First-principles data

Ni(tmeda)Cl2 adsorbed on Ni/Si-terminated NiSi(010) (axes b < a < c), tmeda: tetramethylethylenediamine | rev-vdW-DF2 (remark: some starts fell apart, so it may be short-lived) | minimum bond length from adsorbed-species nickel to surface silicon 2.40 Å | minimum bond length from adsorbed-species chlorine to surface nickel 2.28 Å | d_max(Ni-N) within the adsorbate 2.31 Å | adsorbate C–N bond length 1.48 Å | C–C bond distance in the adsorbate 1.52 Å | d_max(Ni-Cl) within the adsorbate 2.23 Å